Calculated properties

Within r2SCAN+rVV10, I41/amd ScVO4(110) on P63/mmc Na3As(10-10) is found to have a work of interfacial separation of 0.588 J m-2, a minimum atom–atom distance between film and substrate of 2.17 Å and an interfacial dipole shift of 2.45 eV.
Within r2SCAN+rVV10, P63/mmc NiSb(10-11) on Fm-3m Co2MnSn(100) is found to have a work of interfacial separation of 3.41 J m-2, a minimum atom–atom distance between film and substrate of 2.33 Å and a ΔΦ (NiSb relative to Co2MnSn) of 0.113 eV.
Within r2SCAN+rVV10, Fm-3m Ir(100) on C2/m Al2O3(100) (remark: this method failed a lab check: work of separation) is found to have a work of interfacial separation of 0.780 J m-2.
Within r2SCAN+rVV10, cubic Ac(100) on a cubic SrZrO3(100) substrate (remark: this method failed a lab check: work of separation) is found to have a work of interfacial separation of 1.62 J m-2.